{"formula": "gas-phase reaction HfCpCl3 + Si(NH2)(OSiH3)3 → Hf(NHSi(OSiH3)3)Cl3 + CpH", "case": "second reactant: a molecular model of an amino group on oxide; surface modeled: silicon oxynitride", "xc": "ωB97M-V//ωB97X-D3(BJ)", "remark": "another of the model's groups binds in the highest saddle, which may lie too low", "Eckart κ(T) for the highest transition state at T = 100 °C": 3, "Eckart κ(T) for the highest transition state at T = 200 °C": 1.9, "Eckart κ(T) for the highest transition state at T = 300 °C": 1.6, "Eckart κ(T) for the highest transition state at T = 400 °C": 1.4}
{"formula": "a Si dangling bond (backed by two Ge and one O) near the interface of HfO2/SiO2 on Si0.75Ge0.25(001) strained to Si", "case": "0.4 Å into the Si0.75Ge0.25 from interface 4, the lower (001) face of Si0.75Ge0.25 against SiO2, total charge 0, reaction: Si-H + NH3 → Si-NH2 + H2", "xc": "HSE06 hybrid DFT", "remark": "one path at one site in one model; the products have a lower arrangement; not checked against measurements", "reverse energy barrier [eV]": 1.33}
{"formula": "amorphous In-Ga-Zn oxide (In:Ga:Zn = 5:1:6)", "case": "O atom (bonded to 3 In and 1 Zn at 1.98 to 2.27 Å), defect-free, quenched sample 1", "xc": "r2SCAN with semicore states", "remark": "such values missed their lab check; a learned potential made the glass", "¹⁷O quadrupolar coupling constant C_Q [MHz]": 2.81}
{"formula": "aqueous [Nb(C4H4O6)(OH)3(H2O)] complex", "case": "distorted octahedral, singlet, ligand bound by 1 alcohol O and 1 carboxyl O, protonated at alcohol O and carboxyl O; ligand, in any protonation state: L-tartrate", "xc": "ωB97M-V/SMD//B3LYP-D4 with no outer waters", "partial charge on Nb from IAO population analysis [e]": 1.90, "intrinsic atomic orbital charge on the L-tartrate ligand [e]": -0.98, "average IAO charge per hydroxide ligand [e]": -0.34, "net charge on the water ligand from IAO population analysis [e]": 0.10, "net atomic charge of the most positive H from IAO population analysis [e]": 0.436}
{"formula": "NiSi", "sg": "Pnma", "case": "free-standing 0.77 nm thick (100) film, 12 atomic layers, both faces Si-terminated and cut 0.87 Å above the next Ni layer, with 5.4 Cl atoms/nm² adsorbed in an ordered layer on the top face", "xc": "RPBE on rescaled r2SCAN geometries", "N(E_F) per atom of the conductor [states/(eV atom)]": 0.422}
{"formula": "otherwise H-covered Si(111)", "case": "reaction Ge2H6(g) → Ge2H5* + H* (dissociative adsorption) at two neighbouring top atoms (bare Si and bare Si), 1.15 nm² cell", "xc": "rev-vdW-DF2//r2SCAN+rVV10", "remark": "not checked against measurements", "reactant adsorption energy (negative if bound) [eV]": -0.61, "E(product) − E(separated reactants) [eV]": -2.76}
{"formula": "wurtzite AlN co-doped with 12.5% Mg and 12.5% Zr on the cation sublattice, with the dopants forming complete columns along the c axis", "case": "stress-free, Al36Mg6Zr6N48 cell", "xc": "r2SCAN+rVV10", "Bader charge of Al (average) [e]": 2.50, "Bader charge of Zr (average) [e]": 2.31, "Bader charge of Mg (average) [e]": 1.69, "Bader charge of N (average) [e]": -2.37}
{"formula": "amorphous mixed oxide of indium, gallium and zinc in the atomic proportions 2:1:1", "case": "metal atom (of those within 4 Å) whose 1s level changes most at interstitial H (charge +1)", "xc": "HSE06 ΔSCF on r2SCAN geometries", "remark": "not checked against measurements; a learned potential made the glass; without the cell's charged background, about 0.2 eV higher per unit of positive charge", "avg. ΔBE(Ga 2p) (4 Ga sites, vs. mean Ga BE of the defect-free film) [eV]": 0.28, "lowest Ga 2p binding energy shift among 4 Ga sites with respect to the Ga average in the defect-free film [eV]": 0.08, "Ga 2p BE shift vs. the defect-free film's Ga mean (highest of 4 sites occupied by Ga) [eV]": 0.56}
{"formula": "amorphous SiO2 with 4.1 OH per nm²", "case": "Cl atom (in C2H6ClSi; bonded to Si; accepting an H bond from O) of the adsorbed product of the step O-H* + SiMe3Cl → O-SiMe2Cl* + CH4, coverage 0.69 per nm²", "xc": "HSE06 ΔSCF on r2SCAN+rVV10 geometries", "remark": "its lab check passed, but had no case like this; one small patch, and a learned potential made the glass; the surface is metastable, as it has a lower form; the product may have lower forms", "Cl 2p3/2 binding energy (referenced to the vacuum level of the adsorbate-free surface, calibrated to one measured line) [eV]": 205.64}
{"formula": "gas-phase dissociation RuCpH(CO)⁺ → RuCpH⁺ + CO", "xc": "ωB97M-V//ωB97X-D3(BJ)", "remark": "not checked against measurements", "dissociation energy at 0 K [eV]": 1.83}
{"formula": "monolayer SnTe (SnS type)", "case": "at -2% strain along the armchair axis with the other axis held, relaxed from a polar start", "xc": "r2SCAN+rVV10", "remark": "not checked against measurements", "a_armchair [Å]": 4.513, "lattice constant along the zigzag direction [Å]": 4.501, "separation of the two outermost atomic planes [Å]": 3.09, "metal off-centring along the armchair axis [Å]": 0.139, "2D in-plane polarisation [pC/m]": 155, "Z_eff per metal atom over its polar displacement [e]": 7.0}
{"formula": "4H-silicon carbide", "case": "V_C-H_i pair, 4H polytype, charge 0, spin 1/2, on the quasi-cubic site of C, about Cs symmetry, nucleus: H with 2 Si at 1.56 to 1.75 Å, part of the defect, 1.75 Å from the atom with the most spin", "xc": "PBEsol on HSE06 geometries", "isotropic ¹H HFCC a_iso [MHz]": -30.6, "¹H anisotropic hyperfine constant b (A∥ = a + 2b) [MHz]": 17.3, "spin-up minus spin-down electron count in the atom's Voronoi cell [electrons]": 0.140}
{"formula": "TiN(100) (clean surface)", "case": "bis(tert-butylimido)bis(dimethylamido)molybdenum adsorbed on a full inhibitor layer of butanal (bound by butanal → C4H7O* + ½ H2; 5.6 per nm²), less one molecule per cell,, 1.78 nm² cell", "xc": "optB88-vdW//r2SCAN+rVV10", "remark": "not checked against measurements", "molecular adsorption energy (negative if bound) [eV]": -1.08}
{"formula": "step in which adsorbed CH3N(CH3)CHCHN(CH3)CH3 and adsorbed O react to give adsorbed CH3N(CH3)CHCN(CH3)CH3 and adsorbed OH on Co(0001)", "xc": "RPBE//rev-vdW-DF2", "remark": "not checked against measurements", "reaction energy with each species adsorbed separately [eV]": -0.02}
{"formula": "hydroxylated (001)-oriented monoclinic HfO2 with 7.6 bridging OH nm⁻², plus 7.6 adsorbed HCl nm⁻²", "case": "reaction HCl(g) → HCl(surface, split or whole), 1.05 nm² cell", "xc": "RPBE//r2SCAN+rVV10", "remark": "not checked against measurements", "coverage-averaged reaction energy, 0 → this coverage [eV]": -0.32, "avg. reaction energy, initial coverage 5.7 nm⁻², final coverage as stated [eV]": -0.07}
{"formula": "single Ir atom on S-deficient freestanding monolayer 1T-TiS2, one S atom removed from the top surface", "case": "where it lands from above", "xc": "r2SCAN+rVV10", "remark": "this method missed its lab check", "height above the mid-plane of the sheet [Å]": 1.57}
{"formula": "an O vacancy holding two H in amorphous In-Ga-Zn oxide (In:Ga:Zn = 4:2:3)", "xc": "HSE06 (relaxed in HSE06)", "remark": "a learned potential made the glass; not checked against measurements; in r2SCAN it would probably ionise first at some sites; a larger cell would probably lower r2SCAN's barrier at some sites", "RMS deviation from the site average of the lowest one-jump barrier in charge state 0, from two M–H to one M–H and one OH (M = metal) [eV]": 0.44}
{"formula": "gaseous SiHF2I⁻", "case": "doublet, anion of: difluoroiodosilane", "xc": "ωB97X-D3(BJ)", "Hirshfeld partial charge on silicon [e]": 0.18, "Hirshfeld partial charge on hydrogen [e]": -0.12, "lowest Hirshfeld (stockholder) charge at any one fluorine centre [e]": -0.29, "highest net charge on an individual fluorine atom from Hirshfeld population analysis [e]": -0.26, "Hirshfeld partial charge on iodine [e]": -0.51, "unpaired spin population on silicon from Hirshfeld analysis": 0.58}
{"formula": "m-ZrO2 (100) slab in vacuum (P21/c, 6 cation layers)", "case": "with 1 H2O taken up on each face per 28 Å² cell", "xc": "r2SCAN on r2SCAN+rVV10 geometries", "remark": "the same calculation in r2SCAN+rVV10 missed its lab check", "specific surface energy (mean of both faces, relative to the crystal and free H2O at 0 K) [J/m^2]": 0.72, "total-energy change on adsorption per H2O added to the pristine slab (negative if stabilizing) [eV]": -1.739}
{"formula": "cobalt monosilicide", "sg": "P213", "case": "point defect Al_Si", "xc": "PBEsol + defect scattering theory", "remark": "not checked against measurements; only the initial slope, as a whole at.% may add far less; may not be converged with the cell's size", "residual resistivity increase per at.% of defects, dilute limit [μΩ cm per at.%]": 49.4}
{"formula": "the aqueous cleavage of the Si-Ge bond of SiH(GeH3)2-GeH3 (a cluster model of SiGe) by HF2⁻", "case": "3 further explicit waters, etchant at 1 mol/L, associative path", "xc": "ωB97M-V/C-PCM//B3LYP-D4", "remark": "this method missed its lab check", "ΔG‡ of TS4 measured from the separated reactants at 25 °C (step with 2 H transfers) [kJ/mol]": 97.2, "relative Gibbs energy of the post-reaction complex (25 °C, separated reactants as zero) [kJ/mol]": -35.7}
{"formula": "amorphous ternary oxide containing indium and gallium in a mole ratio of 3 to 1", "case": "In atom (bonded to 6 O; 3.69 Å from the defect) at an O vacancy holding two H (charge +2; as one H on metal and a hydroxyl; the missing O was bonded to 3 In; nearest metals In at 1.8 Å, In at 2.2 Å, In at 2.3 Å, In at 3.7 Å and In at 3.7 Å)", "xc": "r2SCAN meta-GGA", "remark": "such values missed their lab check, which had only other elements; a learned potential made the glass", "indium-115 quadrupolar coupling C_Q [MHz]": -253, "quadrupolar asymmetry": 0.44}
{"formula": "ML ZrS2/ML Ga2Se3 vdW heterostructure (Ga2Se3 in the polar α-In2Se3 phase)", "case": "1×1 on 1×1 cells, the polar layer strained to fit, the polar layer's dipole away from ZrS2, which lies on its sixfold side", "xc": "rev-vdW-DF2", "remark": "not checked against measurements", "interlayer BE [meV/Å²]": 19.22, "interlayer spacing d (between the facing atomic planes) [Å]": 3.000}
{"formula": "m-Hf0.5Zr0.5O2 (010) slab in vacuum (P21/c, 6 cation layers)", "case": "Hf and Zr in alternate planes, with 2 NH3 taken up on each face per 27 Å² cell", "xc": "r2SCAN+rVV10", "remark": "not checked against measurements", "specific surface energy (mean of both faces, relative to the crystal and free NH3 at 0 K) [J/m^2]": 0.71, "ΔE vs. bulk m-phase (P21/c) and free NH3 at 0 K [meV per cation]": 195.6, "total-energy change on adsorption per NH3 added to the pristine slab (negative if stabilizing) [eV]": -0.812}
{"formula": "CH2CHCH/Ir(111) adsorption system", "xc": "r2SCAN+rVV10//rev-vdW-DF2", "remark": "the same calculation in rev-vdW-DF2 missed its lab check", "formation energy relative to CH4(g) and H2(g) [eV]": 2.11}
{"formula": "N-site Al in the TiN(111)/o-phase Hf0.5Zr0.5O2/TiN(111) capacitor enriched in O by 5.6 atoms/nm²", "case": "in the electrode's outer plane at interface 1, at a site bonded to 6 Ti, 6.3×10¹³ per cm²", "xc": "HSE06 hybrid DFT", "remark": "one site in one model; the defect moves or rebonds away from this site; run without spin; only its sign was checked against measurements", "change in electron barrier height, ΔΦ_B,n (positive = higher EWF) [eV]": 0.05}
{"formula": "surface reaction Al(N(CH3)2)Cl(ads) → Al(N(CH3)2)(ads) + Cl(ads) on RuAl(100) with Al termination", "xc": "RPBE//rev-vdW-DF2", "transition-state energy relative to the adsorbed reactant [eV]": 0.51}
{"formula": "aqueous reaction Zn(OH)(H2O)2-OGa(OH)2(H2O) + H3PO4 (Zn-O scission, cluster model of In, Ga, Zn or Sn oxide, e.g. IGZO, ITO)", "case": "3 further explicit waters, etchant at 1 mol/L, a path on which the metal first binds the new group", "xc": "ωB97M-V/C-PCM//B3LYP-D4", "remark": "this method missed its lab check; includes the metal's uptake of water; the metal may hold too few waters; forms with a further bridge, which can be much lower, were left out", "ΔG_RC relative to isolated reactants (T = 25 °C) [kJ/mol]": -44.9, "Gibbs energy of activation Δ‡G for TS1 measured from the isolated reactants (formation of the Zn-O bond, 25 °C) [kJ/mol]": -41.0, "ΔG(INT) relative to isolated reactants (bond unbroken, new metal-bound group other than H₂O, T = 25 °C) [kJ/mol]": -68.1, "ΔG(isolated reactants → transition state 2) for cleavage of the Zn–O bond at 25 °C [kJ/mol]": -52.1, "relative Gibbs energy of the post-reaction complex (25 °C, separated reactants as zero) [kJ/mol]": -47.4}
{"formula": "gaseous TaCl4(OSiMe3)", "case": "name: tetrachloro(trimethylsiloxo)tantalum", "xc": "r2SCAN-D4//ωB97X-D3(BJ)", "remark": "not checked against measurements", "VIE [eV]": 9.69, "IP_ad (cation is a complex of weakly interacting fragments) [eV]": 9.10, "vertical EA [eV]": 1.58, "adiabatic electron affinity [eV]": 1.90, "VDE of the anion [eV]": 2.24}
{"formula": "the reaction TiHBr3* → TiBr3* + H* on Al-terminated γ-TiAl(110)", "xc": "rev-vdW-DF2", "remark": "this method puts whole depositions too far uphill", "reaction energy with each species adsorbed separately [eV]": -0.05}
{"formula": "amorphous ternary oxide containing indium and zinc in a mole ratio of 1 to 1", "case": "In atom (bonded to 5 O and 1 H; to 6 O without the defect; 2.15 Å from the defect) at an O vacancy holding two H (charge +2; as one H on metal and a hydroxyl; the missing O was bonded to 3 In and 1 Zn; nearest metals Zn at 1.9 Å, In at 2.2 Å, In at 2.2 Å, In at 2.7 Å and Zn at 3.3 Å)", "xc": "LAK on r2SCAN geometries", "remark": "such values missed their lab check, which had only other elements; a learned potential made the glass; the structure isn't a minimum in HSE06", "indium-115 quadrupolar coupling C_Q [MHz]": -135}
{"formula": "Ga2O3 in the amorphous phase", "case": "O atom (neighbours Ga at 1.84 Å (which has 4 O), Ga at 1.86 Å (3 O), Ga at 2.13 Å (5 O); 3.26 Å from the defect) at an O vacancy (charge +1; the missing O was bonded to 2 Ga; nearest metals Ga at 1.8 Å, Ga at 1.9 Å, Ga at 2.6 Å, Ga at 3.6 Å and Ga at 3.6 Å)", "xc": "r2SCAN meta-GGA", "remark": "a learned potential made the glass; the structure isn't a minimum in HSE06; this form is never the stable one in HSE06", "local s spin magnetization inside the PAW sphere [electrons]": 0.002, "p component of the local spin magnetization in the PAW sphere [electrons]": 0.036}